crystal	space group	system	theory	remark	top zone-centre optical mode [1/cm]
Al1 In1 O3	R32	-	SevenNet-0 (machine-learned potential)	without LO-TO splitting	639
BaAlSiH	P3m1	+0.5% biaxial strain in the (0001) plane	PBE	without LO-TO splitting	1244